Calculated properties

According to r²SCAN + one-dimensional multiphonon theory with HSE06 coupling, Ge on Si's site next to interstitial C in diamond cubic Si (Fd-3m) (net spin 1 μB at charge +1 and 0 μB at charge 0) (remark: from an extrapolated curve; other routes probably dominate; such values missed their lab check badly, and real capture can be far faster) has a σp (direct multiphonon, 300 K, q = 0) of 7.3e-15 cm².